Crystal	Symmetry	System	Theory	Remark	Result
Ga2Al6N6AsP	Cm	+3% [100] uniaxial strain, lateral dimensions fixed	r2SCAN	-	energy relative to the unstrained cell 10.62 meV/atom; uniaxial stress, positive in tension 8.789 GPa
Cd2TaN3	C2/m	+1.6% [100] uniaxial strain	HSE06	-	lattice constant a 5.712 Å; lattice constant b 9.698 Å; lattice constant c 5.821 Å; density 9.846 g/cm³; mean distance to the nearest neighbour 2.173 Å; shortest distance from N to its first shell of neighbours 2.071 Å
MoNbSe2Te2	P3m1	-	HISS	-	density of states within about 0.2 eV of the Fermi level 0.472 states/eV per atom
CoNiCu4Al4	Cm	-	PBEsol	-	volume 13 Å³/atom
Ca2LuAu7P3	I-4m2	-	BLYP	-	density of states within about 0.4 eV of the Fermi level 0.380 states/eV per atom
VCu	P4/mmm	-	M06-SX	-	calculated band gap 0.0 eV
TiRh4ZnCdAl	P4mm	+1% [001] uniaxial strain	r2SCAN	-	volume 14 Å³/atom
ordered Cs2SnCl2I0.5Br1.5	Amm2	-	HSE06	-	calculated smallest direct gap 2.159 eV; hole mass (harmonic mean over directions) 0.257 m_e; median energy of the optical transitions 6.956 eV
PdNi3Ge2	P4mm	-	r2SCAN	-	density 9.195 g/cm³; mean distance to the nearest neighbour 2.358 Å; lattice constant a 3.556 Å; lattice constant c 6.108 Å; mean distance from the Pd site to its 13 nearest neighbours 2.799 Å
WNbV2C3	R3m	-	MACE-MPA-0 (machine-learned potential)	-	elastic constant C44 99.85 GPa; Poisson's ratio (Hill average) 0.324; longitudinal speed of sound in a polycrystal 7.013 km/s; transverse speed of sound in a polycrystal 3.579 km/s; elastic Debye temperature 537.4 K
Ba2SnZr3O9	P4/mmm	on the lattice of Pb2SnZr3O9	PBE0@PBE	-	calculated smallest direct gap 5.045 eV
Li3BiO4	I-42m	-	HSE06	-	volume 12 Å³/atom
InB7P6As2	P3m1	-	LDA	-	density of states within about 0.4 eV of the Fermi level 0.114 states/eV per atom
TaIrGe	P-42m	-	r2SCAN	-	density of states within about 0.4 eV of the Fermi level 0.166 states/eV per atom; energy relative to the F-43m order 249.8 meV/atom
BaCdAsF	P4/nmm	-1.5% [001] uniaxial strain	PBEsol	doubtful	static dielectric constant 19
ZnIrF6	R-3	-	r2SCAN+D3(BJ)	-	net magnetic moment 0.1 μB/atom
Pt2VNiGe2	P-4m2	-	vdW-DF-C09	doubtful: it includes the strain energy of another functional's geometry	formation energy -0.2 eV/atom
Ag2HgSiSe4	Pmn2_1	-	r2SCANh	-	calculated band gap 1.0 eV
WAlO4	I4_1/a	-	PBEsol	-	density of states within about 0.4 eV of the Fermi level 0.458 states/eV per atom; energy relative to the C2/m order 127.5 meV/atom
La2GaAl2Sb	P-6m2	-	LAK	-	density of states within about 0.2 eV of the Fermi level 0.214 states/eV per atom
Au2MgSiS3Se	Cm	-	r2SCAN	-	mean electron effective mass 0.48 m_e
Zr2Ti2W3N7	R3m	-	PBEsol	-	formation energy -1.1 eV/atom
Mg2Y3Tl	P-3m1	-	PBEsol	without LO-TO splitting	highest zone-center phonon frequency 232 cm-1
YPt3	Pm-3m	lattice fixed to that of YSn3	PBEsol	-	density of states within about 0.2 eV of the Fermi level 1.079 states/eV per atom